DFT results

Task: estimate the PBEsol+DMFT result for Fe₄Ru₈MgInGa₂ (space group I4/mmm, #139).
Answer: largest screened d-shell local moment in the paramagnetic phase 2.571 Bohr magnetons and max. instantaneous d moment 2.806 Bohr magnetons

Q: What does PBEsol+DMFT give for a (001)-oriented surface of NiCuTe (space group P4/nmm, #129) (5.8 Å film)?
A: The largest screened d-shell local moment in the paramagnetic phase is 0.156 Bohr magnetons, the max. instantaneous d moment is 0.949 Bohr magnetons and the quasiparticle mass enhancement 1/Z is 1.440.

Task: estimate the PBEsol+DMFT result for TiBr₂I (space group Cmcm, #63).
Answer: largest screened d-shell local moment in the paramagnetic phase 0.597 Bohr magnetons, max. instantaneous d moment 1.480 Bohr magnetons and quasiparticle mass enhancement 1/Z 1.624

Q: What does PBEsol+DMFT give for CaTiF₅ (space group C2/c, #15)?
A: The largest screened d-shell local moment in the paramagnetic phase is 0.988 Bohr magnetons and the max. instantaneous d moment is 1.221 Bohr magnetons.

Q: What does PBEsol+DMFT give for V₄AgTe₈ (space group F4̄3m, #216)?
A: The largest screened d-shell local moment in the paramagnetic phase is 1.625 Bohr magnetons, the max. instantaneous d moment is 2.387 Bohr magnetons and the quasiparticle mass enhancement 1/Z is 3.065.

Task: estimate the PBEsol+DMFT result for CrMn₂Co (space group P4/mmm, #123).
Answer: largest screened d-shell local moment in the paramagnetic phase 1.590 Bohr magnetons, max. instantaneous d moment 2.515 Bohr magnetons and quasiparticle mass enhancement 1/Z 3.096

Q: What does PBEsol+DMFT give for a neutral missing O atom (v_O) in CaPdO₃ (space group P6₃22, #182) (30-atom cell)?
A: The largest screened d-shell local moment in the paramagnetic phase is 0.030 Bohr magnetons and the max. instantaneous d moment is 1.110 Bohr magnetons.

Q: What does PBEsol+DMFT give for La₂Co₅IrRh₄ (space group C2/m, #12)?
A: The largest screened d-shell local moment in the paramagnetic phase is 1.216 Bohr magnetons, the max. instantaneous d moment is 1.762 Bohr magnetons and the quasiparticle mass enhancement 1/Z is 2.113.